First-principles data

Task: estimate the DD-PBE0 on HSE06 geometries result for a Cl<sub>Si</sub> center in diamond cubic silicon (space group Fd-3m) (net charge +2, spin state S = 1/2, defect symmetry ~C2v).
Answer: spin population summed over all Cl atoms 0.05 electrons and spin population summed over all Si atoms 0.95 electrons

Q: What does PBEsol on HSE06 geometries give for a Cl<sub>O</sub> center in m-zirconia (charge state 0, total spin 1/2, O site with CN = 3 (avg. O–Zr 2.09 Å), point group ≈ C1)?
A: The spin population summed over all Cl atoms is 0.01 electrons, the spin population summed over all O atoms is 0.30 electrons and the spin population summed over all Zr atoms is 0.69 electrons.